First-principles data

DFT (r2SCAN) run on amorphous Ga₂O₃ (a-Ga₂O₃), Ga atom (neighbours O at 1.81, 1.85, 1.86 and 1.86 Å; nearest metal Ga at 2.76 Å; 4.61 Å from the defect) at an O vacancy holding one H (charge 0; as H on metal; the missing O was bonded to 3 Ga; nearest metals Ga at 1.7 Å, Ga at 2.5 Å, Ga at 2.7 Å, Ga at 3.2 Å and Ga at 3.7 Å) (remark: a learned potential made the glass; this form is never the stable one in HSE06) finished: s-channel spin population in the atom's projector augmented-wave sphere = 0.002 electrons, p-orbital spin population in the atom's PAW sphere = 0.002 electrons, local d spin magnetization in the PAW sphere = 0.001 electrons
r²SCAN on HSE06 geometries run on MgO (Fm-3m), N on O's site next to a vacancy of Mg, charge -1, spin 1, about C2v symmetry, nucleus: O with 6 Mg at 2.09 to 2.15 Å, 2.97 Å from the atom with the most spin, mean of 4 alike (remark: in a test radical the isotropic part was over 25% off the all-electron value) finished: ¹⁷O isotropic hyperfine coupling constant = -3.09 MHz, ¹⁷O dipolar hyperfine coupling T (A∥ = a_iso + 2T) = -2.82 MHz
RPBE on r²SCAN+rVV10 geometries run on a shorted capacitor of wurtzite Al0.86B0.14N (0001) between Ti(0001) electrodes, 8 cation planes thick, ordered alloy with zigzag chains of the rarer cation, hcp Ti strained to fit the film, single domain (remark: the same calculation in HSE06 missed its lab check; an electrode reconstructed; an interface reacted) finished: Schottky barrier for electrons ΦBn (P away from the contact) = 1.33 eV, electron barrier height for polarization directed toward the interface = 1.34 eV, hole injection barrier at the electrode from which the polarization points away = 2.82 eV, p-type SBH (polarization into the interface) = 2.82 eV
DFT (PBEsol) run on O diffusion along the coincidence interface of Mo(110) with TiN(001), 12:10 lattice match, 26.2° rotation, strains of -1.9% and -4.1% in TiN (remark: the same calculation in r2SCAN missed its lab check; an idealized interface) finished: E_segr vs the solute in its ground-state site in bulk Mo (<0 = bound) = -2.65 eV
rev-vdW-DF2 run on one Pd atom replacing one Si atom 4.1 Å under the Si-terminated (10-12) face of NbSi₂ (remark: this method missed its lab check on pure metals) finished: substitution energy of Pd for Si relative to bulk Pd and bulk Si = 1.39 eV
r²SCAN molecular dynamics run on fluorinated wurtzite ZnO(0001), with 5.6 bridging F per nm², recoil ejection of ZnF from the surface, outward-normal kick to the whole ZnF group incl. shared ligands, 3 Zn-O, 1 Zn-F and 2 F-Zn bonds to the surface, Zn 1.10 Å below the highest atom, 1.08 nm² cell, 0 K, one trajectory, 6.233 eV recoil (remark: may be off, as the trajectory didn't conserve energy well) finished: polar emission angle of ZnF₂ on clearing the surface = 17 °, lateral kinetic energy of ZnF₂ as it clears the surface = 0.03 eV, kinetic energy of the ZnF₂ group about its centre of mass as it comes free = 0.46 eV, slab KE as the ZnF₂ fragment clears the surface = 0.69 eV, largest slab-atom displacement at the moment the ejected ZnF₂ comes clear = 0.43 Å
hybrid DFT (HSE06) run on tetragonal strontium titanium trioxide (I4/mcm), point defect Co_Ti, charge -2, spin 3/2, about Ci symmetry, nucleus: O with 1 Ti at 1.81 Å, 1 Co at 2.05 Å and 4 Sr at 2.70 to 2.79 Å, 2.05 Å from the atom with the most spin, mean of 6 alike (remark: some of the distortion may be the host's own) finished: p-orbital spin population in the atom's PAW sphere = 0.028 electrons
RPBE ΔSCF on r²SCAN+rVV10 geometries run on pristine TiN(100), surface Ti atom (bonded to 5 N, and to Cl of the adsorbate; level with the adsorbate-free surface's top heavy atom; one of 3 alike) beside intact adsorbed WOCl4, adsorbate coverage of 0.86 per nm² (remark: its lab check passed, but had no case like this; its calibration, in a metal, may not carry over) finished: EB(Ti 2p3/2) (EF = 0, calibrated to one experimental line) = 455.01 eV
DFT (r2SCAN) run on monoclinic HfO2 (P21/c), vacancy of Hf next to a vacancy of O, on the O site with 3 Hf neighbours at a mean 2.08 Å, net spin 0 μB at charge -2 and 1 μB at charge -3, in a metastable form at charge -2 (remark: the host also self-traps holes; such barriers missed their lab check, and real ones can be far lower) finished: hole capture barrier Eb (classical, CCD, initial charge state q = -3) = 2.15 eV, non-radiative hole-capture barrier by Marcus theory, starting from charge state -3 = 2.15 eV
PBE0-D3(BJ)/SMD//B3LYP-D4 with no outer waters run on aqueous conversion of [Ce(C2H4O7P2)(H2O)4]⁻ (roughly pentagonal bipyramidal, doublet, ligand bound by 3 phosphoryl O, protonated at alcohol O) to [Ce(C2H5O7P2)(OH)(H2O)4]⁻ (capped octahedral, doublet, ligand bound by 2 phosphoryl O, protonated at alcohol O and phosphoryl O), balanced by liquid water; ligand, in any protonation state: 1-hydroxyethane-1,1-diphosphonate (remark: not checked against measurements) finished: standard free energy change ΔG° at 25 °C = 21.6 kJ mol⁻¹
r²SCAN ΔSCF on r²SCAN+rVV10 geometries run on AlN(0001), with three F for every four top Al atoms, surface F atom (bonded to Al; 0.1 Å below the adsorbate-free surface's top heavy atom; one of 6 alike) beside intact adsorbed acetylacetone (enol), coverage 1.00 per nm² (remark: its lab check passed, but had no case like this; the slab has an unscreened polarization field; the slab's own field lowers the top's lines by roughly 0.55 eV against the substrate's; a bond of the surface opens) finished: EB(F 1s) (adsorbate-free surface E_vac = 0, calibrated to one experimental line) = 690.32 eV
LAK on r²SCAN geometries run on amorphous In-Ga-Zn oxide (In:Ga:Zn = 2:1:2), O atom (bonded to 1 In and 2 Zn; 3.91 Å from the defect) at an O vacancy holding one H (charge -1; as H on metal; the missing O was bonded to 1 In, 1 Ga and 1 Zn; nearest metals Ga at 1.5 Å, Zn at 1.9 Å, In at 2.0 Å, Zn at 3.4 Å and Zn at 3.7 Å) (remark: such values missed their lab check; a learned potential made the glass; it may ionize in a larger cell; metals trap two of the electrons, and in HSE06 such forms are almost never as stable as charge +1) finished: ¹⁷O quadrupolar coupling constant C_Q = 3.57 MHz
DFT (r2SCAN) run on sinoite (disilicon dinitride oxide), point defect F_O, total spin moment of 1 μB in the 0 charge state and 0 μB in the -1 charge state, with a metastable structure in the 0 charge state (remark: one charge is never the lowest (negative U); it has rearranged away from the named sites; this method missed its lab check) finished: (0/-1) acceptor level above the valence band = 2.32 eV, (0/-1) acceptor level below the conduction band = 3.31 eV
DFT (r2SCAN) run on amorphous InGaZnO_x (In/Ga/Zn molar ratio 10/1/1), O atom (bonded to 1 In and 3 Zn; 3.56 Å from the defect) at interstitial H (charge -1; as a hydroxyl; nearest metals Ga at 2.4 Å, In at 2.6 Å, In at 2.7 Å, In at 2.7 Å and In at 3.2 Å) (remark: not checked against measurements; a learned potential made the glass; metals trap two of the electrons, and in HSE06 such forms are almost never as stable as charge +1; includes a lasting rearrangement of the glass; without the cell's charged background, about 0.2 eV higher per unit of positive charge; with the core hole its sign may differ) finished: initial-state ΔBE(O 1s) vs. the O mean in the defect-free film = 0.28 eV, initial-state ΔBE(O 1s) vs. the same atom without the defect = 0.39 eV
DFT (r2SCAN) run on amorphous In-Ga-Zn oxide (In:Ga:Zn = 2:3:1), O atom (bonded to 1 In and 2 Ga; 3.90 Å from the defect) at an O vacancy (charge 0; the missing O was bonded to 2 In and 2 Ga; nearest metals In at 1.9 Å, Ga at 1.9 Å, Ga at 2.4 Å, In at 2.4 Å and In at 3.6 Å) (remark: not checked against measurements; a learned potential made the glass; with the core hole its sign may differ) finished: initial-state ΔBE(O 1s) vs. the O mean in the defect-free film = -0.80 eV, initial-state ΔBE(O 1s) vs. the same atom without the defect = -0.17 eV
HSE06-D3(BJ)//r²SCAN+rVV10 run on hydroxylated α-Al₂O₃(0001), with 15.3 bridging OH per nm², reaction O-H* + BEt3 → O-BEt2* + C2H6 (first ligand exchange), calculated in a cell of 1.37 square nanometers (remark: not checked against measurements) finished: adsorption energy prior to reaction (negative values indicate binding) = -0.84 eV, E_rxn at the preferred site among those considered (non-interacting reactants to non-interacting products) = -1.36 eV
RPBE run on face-centered cubic cobalt metal, point defect Sb_Co finished: local magnetic moment on the solute atom = -0.1 μB, difference in total spin moment between the defective and perfect supercells, M(defect) − M(perfect) = -3.9 μB
B3LYP-D4/C-PCM with no outer waters run on uncharged aqueous species [Ru(CH₂N₅)(CH₃N₅)(OH)₂(H₂O)₂], octahedral, doublet, ligand bound by 2 ring N, protonated at ring N; ligand, in any protonation state: 5-aminotetrazolate finished: shortest bond length from Ru to the ligand's ring N = 2.041 Å, longest bond length from Ru to the ligand's ring N = 2.096 Å, shortest ruthenium–hydroxide bond length = 1.949 Å, d_max(Ru–OH) = 1.968 Å, distance from Ru to the nearest coordinated water oxygen = 2.154 Å, length of the longest ruthenium–water bond = 2.160 Å
PBE0-D3(BJ)//ωB97X-D3(BJ) run on gas-phase dissociation CoF(iPr-amd) → Co(iPr-amd) + F, iPr-amd: N,N'-diisopropylacetamidinato (remark: not checked against measurements) finished: bond dissociation energy (BDE) at 0 K = 5.58 eV
HSE06 on r²SCAN geometries run on amorphous indium-gallium oxide (1:2 In:Ga), O atom (bonded to 2 In and 1 Ga; 3.10 Å from the defect) (the higher in coupling of 2 such) at an O vacancy holding one H (charge -1; as H on metal; the missing O was bonded to 1 In and 2 Ga; nearest metals Ga at 1.8 Å, In at 2.1 Å, Ga at 2.4 Å, In at 3.0 Å and Ga at 3.6 Å) (remark: such values missed their lab check; a learned potential made the glass; it may ionize in a larger cell; metals trap two of the electrons, and in HSE06 such forms are almost never as stable as charge +1) finished: ¹⁷O quadrupolar coupling constant C_Q = 5.40 MHz
harmonic transition-state theory on RPBE//rev-vdW-DF2 run on reaction AlH2(N(CH3)3)* → AlH(N(CH3)3)* + H* on Al-terminated D023-ZrAl3(110) finished: 200 °C forward rate constant, log10(k/s⁻¹) = 10.0, 300 °C forward rate constant, log10(k/s⁻¹) = 10.7, 400 °C forward rate constant, log10(k/s⁻¹) = 11.1, log10(k_rev/s⁻¹) at 300 °C, per site at unit coverages = 11.4
optB86b-vdW on r²SCAN geometries run on TiRu (Pm-3m), point defect Sc_Ru, chemical potentials bounded by the elemental phases or spontaneous vacancy formation, competing compounds not considered (remark: not checked against measurements; may not be converged with the cell's size) finished: Sc impurity formation energy in the Ru-rich limit, referenced to bulk Sc = 2.48 eV, Sc impurity formation energy in the Ti-rich limit, referenced to bulk Sc = 0.95 eV
RPBE//rev-vdW-DF2 run on reaction Cu(dmap)2* + H* → Cu(dmap)* + Hdmap* on Al-terminated θ-CuAl2(001), Hdmap: 1-dimethylamino-2-propanol, dmap: 1-dimethylamino-2-propoxide (remark: a bond is so stretched that an adsorbate may be little more than its pieces) finished: activation energy relative to the separately adsorbed reactants = 1.27 eV
LAK on r²SCAN geometries run on amorphous In-Zn oxide (In:Zn = 1:2), O atom (bonded to 1 In and 2 Zn; 3.54 Å from the defect) at an O vacancy (charge 0; the missing O was bonded to 1 In and 3 Zn; nearest metals Zn at 1.5 Å, Zn at 1.7 Å, Zn at 1.8 Å, In at 2.8 Å and In at 2.9 Å) (remark: such values missed their lab check; a learned potential made the glass) finished: ¹⁷O quadrupolar coupling constant C_Q = 2.87 MHz